| compound | symmetry | system | method | remark | energy relative to the P21/c order [meV/atom] |
|---|---|---|---|---|---|
| MgCaO4 | No. 2 | P-1 order with 58% unlike pairs | HSE06 | - | 12.99 |
| TaTiO4 | No. 30 | - | r²SCAN | doubtful | 5.872 |
| SnGeSe2 | No. 11 | - | r2SCAN+rVV10 | - | 10.66 |
| Nb2ScO6 | No. 4 | - | MACE-MPA-0 (machine-learned potential) | - | 0.556 |